First-principles data

When MgMn2Te4 (space group Fd-3m) is calculated with r²SCAN+rVV10, the mean phonon frequency ⟨ω⟩ for Mg atoms is 227 cm⁻¹, the mean phonon frequency ⟨ω⟩ for Mn atoms is 157 cm⁻¹ and the mean phonon frequency ⟨ω⟩ for Te atoms is 91 cm⁻¹.

We ran r²SCAN+rVV10 on Ag2CdSnTe2Se2 (space group Fmm2, No. 42) and found that its DOS-weighted average phonon frequency ω_av is 109 cm⁻¹, its Θ_D from the first moment of the phonon DOS is 210 K, its maximum phonon gap is 12 cm⁻¹, its zero-point energy is 20.3 meV atom⁻¹ and its c_v at 298 K is 0.225 J/(g K).

When LaCuTe2 (space group P2/m) is calculated with r²SCAN+rVV10, the mean phonon frequency ⟨ω⟩ for La atoms is 106 cm⁻¹, the mean phonon frequency ⟨ω⟩ for Cu atoms is 110 cm⁻¹ and the mean phonon frequency ⟨ω⟩ for Te atoms is 104 cm⁻¹.

We ran r²SCAN+rVV10 on cinnabar-type mercury(II) selenide and found that its mean phonon frequency ⟨ω⟩ for Hg atoms is 67 cm⁻¹ and its mean phonon frequency ⟨ω⟩ for Se atoms is 140 cm⁻¹.

When BaPtGe3 (space group I4mm) is calculated with DFT-r2SCAN, the mean phonon frequency ⟨ω⟩ for Ba atoms is 100 cm⁻¹, the mean phonon frequency ⟨ω⟩ for Pt atoms is 101 cm⁻¹ and the mean phonon frequency ⟨ω⟩ for Ge atoms is 145 cm⁻¹.

We ran r²SCAN+rVV10 on the manganese niobium sulfide MnNb2S6 (space group C2/m, No. 12) and found that its DOS-weighted average phonon frequency ω_av is 250 cm⁻¹, its Θ_D from the first moment of the phonon DOS is 480 K, its maximum phonon gap is 0 cm⁻¹, its zero-point energy is 46.6 meV atom⁻¹ and its c_v at 298 K is 0.453 J/(g K).

We ran r²SCAN+U on Sr2MnPdO6 (space group R-3) and found that its DOS-weighted average phonon frequency ω_av is 304 cm⁻¹, its Θ_D from the first moment of the phonon DOS is 583 K, its maximum phonon gap is 43 cm⁻¹, its zero-point energy is 56.5 meV atom⁻¹ and its c_v at 298 K is 0.471 J/(g K).

We ran r²SCAN+rVV10 on K2TP (C8H4K2O4) (space group P2_1/c, No. 14) and found that its mean phonon frequency ⟨ω⟩ for K atoms is 136 cm⁻¹, its mean phonon frequency ⟨ω⟩ for H atoms is 1652 cm⁻¹, its mean phonon frequency ⟨ω⟩ for C atoms is 887 cm⁻¹ and its mean phonon frequency ⟨ω⟩ for O atoms is 477 cm⁻¹.

When Al2AsP (space group P-4m2, No. 115) is calculated with DFT-r2SCAN, the mean phonon frequency ⟨ω⟩ for Al atoms is 307 cm⁻¹, the mean phonon frequency ⟨ω⟩ for As atoms is 181 cm⁻¹ and the mean phonon frequency ⟨ω⟩ for P atoms is 299 cm⁻¹.

We ran r²SCAN+rVV10 on SnTeSe (space group C2/m) and found that its mean phonon frequency ⟨ω⟩ for Sn atoms is 117 cm⁻¹, its mean phonon frequency ⟨ω⟩ for Te atoms is 98 cm⁻¹ and its mean phonon frequency ⟨ω⟩ for Se atoms is 130 cm⁻¹.

We ran DFT-r2SCAN on TaW3 (space group Cmcm) and found that its mean phonon frequency ⟨ω⟩ for Ta atoms is 166 cm⁻¹ and its mean phonon frequency ⟨ω⟩ for W atoms is 161 cm⁻¹.

We ran r²SCAN+U on the strontium magnesium vanadium oxide SrMg14VO16 (space group Pmmm, No. 47) and found that its mean phonon frequency ⟨ω⟩ for Sr atoms is 220 cm⁻¹, its mean phonon frequency ⟨ω⟩ for Mg atoms is 319 cm⁻¹, its mean phonon frequency ⟨ω⟩ for V atoms is 294 cm⁻¹ and its mean phonon frequency ⟨ω⟩ for O atoms is 416 cm⁻¹.

When the gallium chromium sulfide GaCrS3 (space group Pnma, No. 62) is calculated with DFT-r2SCAN, the mean phonon frequency ⟨ω⟩ for Ga atoms is 185 cm⁻¹, the mean phonon frequency ⟨ω⟩ for Cr atoms is 232 cm⁻¹ and the mean phonon frequency ⟨ω⟩ for S atoms is 270 cm⁻¹.

We ran r²SCAN+rVV10 on the mercury cadmium telluride HgCdTe2 (space group Pmn2_1, No. 31) and found that its mean phonon frequency ⟨ω⟩ for Hg atoms is 58 cm⁻¹, its mean phonon frequency ⟨ω⟩ for Cd atoms is 94 cm⁻¹ and its mean phonon frequency ⟨ω⟩ for Te atoms is 107 cm⁻¹.

We ran r²SCAN+rVV10 on Mg2GeI6 (space group P-31m) and found that its mean phonon frequency ⟨ω⟩ for Mg atoms is 188 cm⁻¹, its mean phonon frequency ⟨ω⟩ for Ge atoms is 109 cm⁻¹ and its mean phonon frequency ⟨ω⟩ for I atoms is 78 cm⁻¹.

When Na2Ni3(PO4)2(OH)2 (space group C2/m) is calculated with r²SCAN+U, the mean phonon frequency ⟨ω⟩ for Na atoms is 139 cm⁻¹, the mean phonon frequency ⟨ω⟩ for Ni atoms is 229 cm⁻¹, the mean phonon frequency ⟨ω⟩ for H atoms is 1706 cm⁻¹, the mean phonon frequency ⟨ω⟩ for P atoms is 633 cm⁻¹ and the mean phonon frequency ⟨ω⟩ for O atoms is 499 cm⁻¹.

When Hg2GeO4 (space group Fddd, No. 70) is calculated with r²SCAN+rVV10, the mean phonon frequency ⟨ω⟩ for Hg atoms is 92 cm⁻¹, the mean phonon frequency ⟨ω⟩ for Ge atoms is 288 cm⁻¹ and the mean phonon frequency ⟨ω⟩ for O atoms is 425 cm⁻¹.

When the niobium vanadium oxide NbV2O6 (space group P1, No. 1) is calculated with r²SCAN+U, the mean phonon frequency ⟨ω⟩ for Nb atoms is 253 cm⁻¹, the mean phonon frequency ⟨ω⟩ for V atoms is 310 cm⁻¹ and the mean phonon frequency ⟨ω⟩ for O atoms is 448 cm⁻¹.

When CuRhSnSe4 (space group Imma) is calculated with DFT-r2SCAN, the mean phonon frequency ⟨ω⟩ for Cu atoms is 113 cm⁻¹, the mean phonon frequency ⟨ω⟩ for Rh atoms is 186 cm⁻¹, the mean phonon frequency ⟨ω⟩ for Sn atoms is 137 cm⁻¹ and the mean phonon frequency ⟨ω⟩ for Se atoms is 168 cm⁻¹.

We ran DFT-r2SCAN on calcium triphosphide (CaP3) (space group P-1, No. 2) and found that its mean phonon frequency ⟨ω⟩ for Ca atoms is 165 cm⁻¹ and its mean phonon frequency ⟨ω⟩ for P atoms is 282 cm⁻¹.

When Ni4Pt (space group I4/m) is calculated with DFT-r2SCAN, the mean phonon frequency ⟨ω⟩ for Ni atoms is 199 cm⁻¹ and the mean phonon frequency ⟨ω⟩ for Pt atoms is 128 cm⁻¹.

When Ca4SbNTe (space group Cmcm, No. 63) is calculated with r²SCAN+rVV10, the mean phonon frequency ⟨ω⟩ for Ca atoms is 180 cm⁻¹, the mean phonon frequency ⟨ω⟩ for Sb atoms is 100 cm⁻¹, the mean phonon frequency ⟨ω⟩ for N atoms is 386 cm⁻¹ and the mean phonon frequency ⟨ω⟩ for Te atoms is 91 cm⁻¹.

We ran DFT-r2SCAN on CaMg3O4 (space group Pmmm) and found that its mean phonon frequency ⟨ω⟩ for Ca atoms is 298 cm⁻¹, its mean phonon frequency ⟨ω⟩ for Mg atoms is 307 cm⁻¹ and its mean phonon frequency ⟨ω⟩ for O atoms is 405 cm⁻¹.

When CuS3O9 (space group Cc) is calculated with DFT-r2SCAN, the mean phonon frequency ⟨ω⟩ for Cu atoms is 186 cm⁻¹, the mean phonon frequency ⟨ω⟩ for S atoms is 571 cm⁻¹ and the mean phonon frequency ⟨ω⟩ for O atoms is 492 cm⁻¹.